* Cu5In (C2/m), +3% biaxial strain in the (001) plane, other dimensions held: PET-OMat-S (machine-learned potential) lowest optical phonon at the zone centre (negative if imaginary) 65.75 cm⁻¹
* sodium silver zirconium telluride (NaAg3ZrTe4) (P-43m, cubic): PBEsol static dielectric constant 7.9
* AlAsB2P2 (Imm2, orthorhombic): SevenNet-0 (machine-learned potential) shear modulus (Hill average) 41.56 GPa, Young's modulus (Hill average) 110.2 GPa, Poisson's ratio (Hill average) 0.326, Vickers hardness (empirical estimate) 6.275 GPa, longitudinal speed of sound in a polycrystal 6.835 km/s, transverse speed of sound in a polycrystal 3.474 km/s
* LiFeO2 (P2/c): PBEsol+DMFT largest lasting moment of a d shell in the paramagnet 4.678 μB, largest instantaneous moment of a d shell 4.707 μB
* Ir-Ni-Cu-Al compound Ir2NiCuAl4 (Cmmm, orthorhombic): HISS volume 12.8 Å³/atom
* HfZrGe2O8 (I-4): PBEsol density 7.293 g/cm³, mean distance to the nearest neighbour 1.838 Å, lattice constant a 4.856 Å, lattice constant c 10.49 Å, mean distance from Zr to its 8 nearest neighbours 2.196 Å, mean distance from Hf to its 8 nearest neighbours 2.179 Å
* C2N2TaTi3 (I4/mmm, tetragonal): mBEEF formation energy -1.31 eV/atom
* calcium lanthanum sulfide (CaLaS2) (R-3m, rhombohedral): PBEsol formation energy -2.19 eV/atom
* ordered BaS0.25Se0.75 (Cmmm, orthorhombic): PET-OMAD-S+D3(BJ) (machine-learned potential) shear modulus (Hill average) 22.84 GPa, Young's modulus (Hill average) 58.48 GPa, Poisson's ratio (Hill average) 0.280, longitudinal speed of sound in a polycrystal 3.818 km/s, transverse speed of sound in a polycrystal 2.110 km/s, elastic Debye temperature 218.0 K
* Sc-Ni-Zn compound Sc3NiZn2 (P4/mmm, tetragonal): PBEsol (remark: without LO-TO splitting) highest zone-center phonon 256 cm-1
* niobium boride (Nb3B4) (Immm, orthorhombic), biaxially strained by -2.4% in the (100) plane: HSE06 (remark: without LO-TO splitting) highest zone-center phonon 847 cm-1
* AlAs3Ga3P (R3m, rhombohedral), biaxially strained by -1.2% in the (11-20) plane: r2SCAN lowest optical phonon at the zone centre (negative if imaginary) 53.13 cm⁻¹